Calculated properties

According to PET-OMat-S (machine-learned potential), tetragonal ordered Sc0.75Ga0.25N (space group P4/mmm, No. 123) has a lowest Γ-point phonon frequency excluding acoustic modes (imaginary reported as negative) of -70.00 1/cm.
According to GGA-PBE, paraelectric LiNbO3 (space group R-3c) (at 16 GPa) has an electron band mass of 0.61 mₑ.
According to GGA-PBEsol, rhombohedral CuGe4Se3Te2 (space group R3m, No. 160) has a formation enthalpy of -0.13 eV per atom.
According to GGA-PBEsol, trigonal Al2GaBSb4 (space group P3m1, No. 156) has a crystal density of 4.922 g/cm³, a mean nearest-neighbor separation of 2.516 Å, a lattice parameter along the a axis of 4.168 Å, a c of 13.94 Å and a mean first-shell distance ⟨R⟩ for the Sb site of 2.571 Å.
According to GGA-PBE, orthorhombic VTaTi2Si4 (space group Pmm2, No. 25) (under biaxial strain of +1.5% in the (001) plane) has a volume per atom of 15.0 A^3/atom.
According to GGA-PBE, orthorhombic Mo3HfN4 (space group Cmmm, No. 65) has a DOS near E_F (about ±0.2 eV) of 0.684 states/eV per atom.
At the PET-OMat-S (machine-learned potential) level, monoclinic ordered In0.25Ga0.5Al0.25As (space group Cm, No. 8) (+1.5% [001] uniaxial strain, lateral dimensions fixed) shows a strain energy E_s of 1.919 meV atom⁻¹ and a uniaxial tensile stress (negative in compression) of 1.605 GPa.
At the r²SCAN level, monoclinic ordered Hf0.5Zr0.5Ta1.5Nb0.5C3 (space group Cm, No. 8) (+2.25% [001] uniaxial strain, lateral dimensions fixed) shows a DOS near E_F (about ±0.4 eV) of 0.293 states/eV per atom, a strain energy E_s of 9.874 meV atom⁻¹ and a uniaxial tensile stress (negative in compression) of 11.95 GPa.
At the GGA-PBE level, trigonal ordered Sc0.5In0.5N (space group P3m1, No. 156) (under biaxial strain of -3% in the (0001) plane) shows a strain energy E_s of 20.20 meV atom⁻¹ and an average in-plane stress (tensile positive) of -7.293 GPa.
According to r²SCAN, L21 SnNi2Ti has a DOS near E_F (about ±0.2 eV) of 0.607 states/eV per atom and an avg. Fermi velocity v_F of 3.332 10⁵ m/s.
According to GGA-PBEsol, hexagonal Pt6Ge2Si (space group P-6, No. 174) has a crystal density of 16.57 g/cm³, a mean nearest-neighbor separation of 2.464 Å, a lattice parameter along the a axis of 6.662 Å, a c of 3.504 Å and a mean first-shell distance ⟨R⟩ for the Pt site of 2.706 Å.
According to GGA-PBEsol, orthorhombic ordered AlP0.25Sb0.75 (space group Pmm2, No. 25) (under biaxial strain of +2% in the (001) plane) has a lowest Γ-point phonon frequency excluding acoustic modes (imaginary reported as negative) of 59.51 1/cm.